formula  space group  theory  remark  mixing energy relative to ScBiS2 and ScSbS2 in the C2/c structure [meV atom⁻¹]
Sc2BiSbS4  C2  vdW-DF-C09  doubtful: the cell and its end members may not have kept one structure  -0.658